First-principles data

When tetragonal Hg2GePbP4 (space group I-4) is calculated with LDA, the ΔH_f is 0.08 eV per atom.
When SrGe2 (space group R-3m) is calculated with LAK (remark: doubtful: it includes the strain energy of another functional's geometry), the ΔH_f is -0.46 eV per atom.
When tetragonal YGeS (space group P4/nmm) is calculated with LDA (remark: doubtful: it includes the strain energy of another functional's geometry), the ΔH_f is -1.52 eV per atom.
We ran r2SCAN on MoNi2Zn (space group P4/mmm) and found that its ΔH_f is -0.12 eV per atom.
When tetragonal ScZrTi2P2 (space group I4mm) is calculated with r2SCAN, the ΔH_f is -1.27 eV per atom.
We ran HSE06 on trigonal RbCrVCl6 (space group P312) and found that its ΔH_f is -1.77 eV per atom.
We ran PBEsol on tetragonal CrPt2Ni (space group P4/mmm) and found that its ΔH_f is -0.20 eV per atom.
We ran r2SCAN on orthorhombic RuIrCo4 (space group Amm2) (remark: doubtful: it includes the strain energy of another functional's geometry) and found that its ΔH_f is 0.09 eV per atom.
When orthorhombic LiTlSSe (space group I212121) is calculated with optB88-vdW (remark: doubtful: it includes the strain energy of another functional's geometry), the ΔH_f is -0.69 eV per atom.
We ran r2SCAN on an isolated sheet of monoclinic Ge2Sb4STe7 (space group Pm) (1 layer) (remark: doubtful: it includes the strain energy of another functional's geometry) and found that its ΔH_f is -0.07 eV per atom.
We ran r2SCAN on Ru7CuAl6 (space group P4/mmm) and found that its ΔH_f is -0.53 eV per atom.
When HfSnS4 (space group C2/c) is calculated with r²SCAN+rVV10 (remark: doubtful: it includes the strain energy of another functional's geometry), the ΔH_f is -1.18 eV per atom.
When triclinic In5AsP3Sb (space group P1) is calculated with MACE-MPA-0 (machine-learned potential), the ΔH_f is -0.20 eV per atom.
We ran PET-OMat-S (machine-learned potential) on trigonal RuNi (space group P3m1) and found that its ΔH_f is 0.13 eV per atom.
When monoclinic Sc2Zr2Se3S3 (space group Pm) is calculated with SevenNet-0 (machine-learned potential), the ΔH_f is -1.58 eV per atom.
When hedyphane (Ca2Pb3As3O12Cl) is calculated with r2SCAN, the ΔH_f is -1.92 eV per atom.
When SrPtCuGa2 (space group P4/nmm) is calculated with rSCAN (remark: doubtful: it includes the strain energy of another functional's geometry), the ΔH_f is -0.64 eV per atom.
We ran PET-OMAD-S (machine-learned potential) on orthorhombic Au3Sb2 (space group Ibam) and found that its ΔH_f is 0.01 eV per atom.
We ran PBEsol on orthorhombic Ti3Pt2NiGe3 (space group Imm2) and found that its ΔH_f is -0.83 eV per atom.
We ran r²SCAN+D3(BJ) on hexagonal Ca3Ag3AsSb2 (space group P-62m) (remark: doubtful: it includes the strain energy of another functional's geometry) and found that its ΔH_f is -0.82 eV per atom.
We ran PBEsol on tetragonal Cu2AlBSe4 (space group I-4) and found that its ΔH_f is -0.35 eV per atom.
We ran HSE06 on tetragonal ZrNb4Mn5 (space group P4/mmm) (remark: doubtful: it includes the strain energy of another functional's geometry) and found that its ΔH_f is 0.54 eV per atom.
When orthorhombic Hf3Ti2C2N3 (space group Imm2) is calculated with r2SCAN, the ΔH_f is -1.61 eV per atom.
We ran SevenNet-0 (machine-learned potential) on LaScAl4 (space group F-43m) and found that its ΔH_f is -0.49 eV per atom.